As2S3, 2D form by PBE → electron affinity 3.8 eV
trigonal Ga3Sc2AlN6 (P31m), (10-10)-oriented surface, thickness t = 9.9 Å by PBEsol → electron affinity 2.2 eV
monoclinic Ga4GeS8 (C2/m), (1 1 0)-oriented surface, thickness t = 3.5 Å by PBE (remark: doubtful: the cells may differ in a second way, such as a distortion that only some of them made, so their differences needn't come from the stated change) → electron affinity 5.0 eV
monoclinic MgHfTiO5 (C2/m), (0 0 1)-oriented surface, thickness t = 10.1 Å by PBE → electron affinity 4.0 eV